Simulation summary

We ran PET-OMAD-S (machine-learned potential) on monoclinic TaNb$_2$Os$_3$Rh$_6$ (#12) and found that its shear sound speed (polycrystalline) is 3.255 km/s and its Debye temperature derived from elastic moduli is 443.3 K.

We ran PBEsol+SOC on cubic thallium astatide (#225) and found that its volume is 42.2 A^3/atom.

We ran vdW-DF-cx on cubic ordered Mg$_{0.75}$Hg$_{0.25}$S (#215) and found that its heat of formation is -1.27 eV per atom.

We ran DFT-r2SCAN on trigonal BaSr$_2$As$_2$ (#164) and found that its volume is 36.5 A^3/atom.

We ran optB86b-vdW on Ta6NiPt3 (Amm2) and found that its calculated band gap is 0.00 eV.

We ran DFT-PBEsol on rhombohedral CsAcSeTe (#160) (under uniaxial strain of -0.8% in the [0001] direction) and found that its calculated smallest valence-to-conduction band gap at the same k-point is 2.132 eV.

When CaCo2SiSb (I4mm) (+1.2% biaxial strain in the (001) plane) is calculated with DFT-HSE06, the volume is 17.0 A^3/atom.

When TiPtCu2 (P4/mmm) is calculated with BLYP, the heat of formation is -0.30 eV per atom.

We ran DFT (LDA) on orthorhombic SnZnSe$_2$ (#59) (remark: without LO-TO splitting) and found that its highest-frequency Γ mode without LO–TO splitting is 241 cm^-1.

When HfMoCo4 (F-43m) is calculated with DFT-r2SCAN, the volume is 12.4 A^3/atom.

We ran r2SCAN+SOC on tetragonal BeZnPb$_2$As$_4$ (#121) (remark: doubtful: it includes the strain energy of another functional's geometry) and found that its heat of formation is -0.10 eV per atom.

In experiments on unstrained PtCu (hongshiite, R-3m), the density is 15.63 g/cm³. In experiments on unstrained PtCu (L1_1 (rhombohedral, ordered), R-3m), a = 2.7, c = 12.9 Å. When L11 PtCu (R-3m) (+4.5% biaxial strain in the (11-20) plane) is calculated with DFT-r2SCAN, the c lattice constant is 13.36 Å, the density is 14.86 g/cm³, the mean distance to the closest neighbouring atom is 2.640 Å, the distance from copper to the closest atom in its first coordination shell is 2.640 Å, the distance from copper to the furthest atom in its first coordination sphere is 2.790 Å and the out-of-plane strain ε$_⊥$ for the (11$\bar{2}$0) orientation is -2.813 %.

We ran DFT-HSE06 on trigonal GaB$_5$P$_6$ (#157) and found that its calculated band gap is 1.70 eV.

We ran SevenNet-l3i5 (machine-learned potential) on cubic SrPdF$_6$ (#225) and found that its heat of formation is -2.29 eV per atom.

We ran PET-OMat-S (machine-learned potential) on TaPd2Ni (P4/mmm) and found that its volume is 14.6 A^3/atom.

We ran DFT-r2SCAN on tetragonal CoPd$_3$ (#123) and found that its volume is 14.1 A^3/atom.